Simulation summary

At the GGA-PBEsol level, AgHg2BS4 (Pmn21) shows a CBM effective mass of 0.10 m_e. At the r²SCAN level, RbLiTe (P4/nmm) shows a CBM effective mass of 0.26 m_e. At the rVV10 level, Sn₂ZrHfS₈ (Cm, monoclinic) (remark: doubtful) shows a CBM effective mass of 0.59 m_e. According to optB88-vdW, GaBiIn2S6 (Cm) has a CBM effective mass of 0.66 m_e. According to TASK, SnCsTe₃ (P1̄, triclinic) has a CBM effective mass of 0.62 m_e. According to LDA, SiBiS3 (P-31m) has a CBM effective mass of 0.37 m_e. At the SG4 level, Sn₃SeS₅ (P3m1, trigonal) shows a CBM effective mass of 0.41 m_e. According to LDA, InZnCsBr₄Cl₂ (C2, monoclinic) has a CBM effective mass of 0.52 m_e. At the r²SCAN level, Pb4SnTe5 (Immm) (remark: doubtful) shows a CBM effective mass of 0.14 m_e. At the r2SCAN+D3(BJ) level, Sr₂As₂O₂Se₃ (C2/m, monoclinic) (remark: doubtful) shows a CBM effective mass of 0.32 m_e. At the WC level, Li2SrTe2 (P-3m1) shows a CBM effective mass of 0.61 m_e. At the revTPSS level, CaKRbH₄ (I4mm, tetragonal) (remark: doubtful) shows a CBM effective mass of 0.84 m_e. At the r²SCAN level, lithium zinc orthophosphate (I4̄, tetragonal) shows a CBM effective mass of 0.54 m_e. According to r2SCAN+rVV10, SnGe2SeTe2 (P3m1) has a CBM effective mass of 0.26 m_e. At the GGA-PBEsol level, AlIn₄P₅ (R3m, rhombohedral) shows a CBM effective mass of 0.08 m_e. According to HLE17, Mg₄O₃F₂ (C2/m, monoclinic) has a CBM effective mass of 0.47 m_e. At the r2SCAN+D3(BJ) level, ZnSbS₃ (C2/m, monoclinic) shows a CBM effective mass of 0.61 m_e. At the TASK level, Na2SrPbBr6 (R3) shows a CBM effective mass of 2.30 m_e. At the GGA-PBEsol level, Cu₂YLaO₄ (P3̄m1, trigonal) ((1,1) superlattice) shows a CBM effective mass of 0.82 m_e. According to GGA-PBEsol, Ge₄SSe₂Te (R3m, rhombohedral) (remark: doubtful: it relaxed to a cell whose proportions differ from the given one's by over 8%) has a CBM effective mass of 0.14 m_e. According to GGA-PBEsol, AgKTe (P4/nmm, tetragonal) has a CBM effective mass of 0.12 m_e. At the r²SCAN level, Al₂Au₂Se₃Te (C2, monoclinic) shows a CBM effective mass of 0.18 m_e. According to GGA-PBEsol, CsBe2Cl5 (C2) has a CBM effective mass of 0.45 m_e. At the PBEsol+D3(BJ) level, ZnLi₂GeTe₄ (I4̄2m, tetragonal) shows a CBM effective mass of 0.22 m_e. At the AM05 level, La3O4I (P4/mmm) shows a CBM effective mass of 1.93 m_e. According to HSE, SbSO3F (P21/m) has a CBM effective mass of 1.16 m_e. At the LDA level, SrBaCl₄ (P4/mmm, tetragonal) ((1,1) superlattice) shows a CBM effective mass of 0.37 m_e. At the TASK level, InAgAt₄ (I4̄, tetragonal) shows a CBM effective mass of 0.49 m_e. At the r²SCAN level, KAlS2 (I-4m2) shows a CBM effective mass of 0.43 m_e. According to rVV10, Ge₂Sn₂S₃Te (Amm2, orthorhombic) has a CBM effective mass of 0.34 m_e. At the r²SCAN level, SrCa2NSb (P4/mmm) shows a CBM effective mass of 0.20 m_e. At the r²SCAN level, Ca₄NPTe (Cmcm, orthorhombic) shows a CBM effective mass of 0.35 m_e.